| Crystal | Space group | System | Method | Average volume per atom [A^3/atom] |
|---|---|---|---|---|
| Cu₂MgSiSeTe₃ | Cm | biaxial ε∥ = +2.25%, (001) plane | DFT-PBEsol | 26.0 |
| CuPSe | Pnma | - | DFT (LDA) | 18.7 |